DFT results

| Compound | Space group | Case | Theory | Remark | Ta off-site displacement Δr [Å] |
|---|---|---|---|---|---|
| Ga1 In1 O4 Zn1 | R3m | substitutional tantalum on the zinc site, ordered cell, defect charge +3 | r2SCAN | - | 0.00 |
| diamond cubic Si | Fd-3m | tantalum on a lattice site, electrically neutral, paramagnetic with 1 unpaired e⁻ | r2SCAN | rough, as its electronic state depends on the k-points | 0.02 |
| 3C-SiC | - | substitutional tantalum on the silicon site, q = +1 | r2SCAN | - | 0.00 |
| cubic InAs | F-43m | substitutional tantalum on the indium site, q = +2 | r2SCAN | - | 0.00 |
| c-BP | - | substitutional tantalum on the boron site, charge state 0, 2 unpaired spins | r2SCAN | - | 0.00 |